crystal	symmetry	system	method	remark	result
NiAu4Ag	P4/mmm	(101) surface, 11.1 Å film	HSEsol	doubtful: it includes the strain energy of another functional's geometry	surface energy σ 1.4 J m-2
(001) HfB12 surface	No. 225	7.3 Å thick	TM	-	theoretical energy band gap 0.0 eV
MgCd2Zn4Te7	No. 160	Mg_i (q = 0), 42-site supercell	PBEsol	-	theoretical largest gap near E_F 0.423 eV; theoretical E_gap (HOMO-LUMO) 0.328 eV
Y10CdAg	No. 139	-	r²SCAN+SOC	-	E_f -0.1 eV/atom
(110) MnPd3Al4 surface	No. 123	4.2 Å thick	HSE06	doubtful: it includes the strain energy of another functional's geometry	surface energy σ 1.1 J m-2
(101) YB2C2 surface	No. 140	8.5 Å thick	r²SCAN+D3(BJ)	-	electronic DOS in a window of about ±0.2 eV centered on the Fermi energy 0.172 states/eV per atom
Sc3Zn2Ga	No. 164	N_i (q = 0), 36-site supercell, all Δμ = 0 relative to the elemental phases	PBEsol	-	energy of formation -2.0 eV
Rb2MnSe2	No. 72	Na_Rb, sublattice concentration 1/12	r²SCAN+rVV10	not the ground state; doubtful: it includes the strain energy of another functional's geometry	substitutional energy 0.6 eV
Lu3ScC3	No. 9	-	DD-r²SCANH+SOC	-	theoretical energy band gap 1.1 eV
BaMoO3	No. 166	V_Mo (q = 0) (site 1 of 2), 30-site supercell	PBEsol	-	electronic DOS in a window of about ±0.4 eV centered on the Fermi energy 0.371 states/eV per atom; DOS spin polarization near E_F 24.15 %; highest spin moment of any atom 0.529 μB
YFe2CoC	No. 123	-	PBEsol	-	magnetization M 0.4 Bohr magnetons per atom
Sc2SbAsSTe5	-	sheet	LDA	doubtful	CBM depth below vacuum 4.9 eV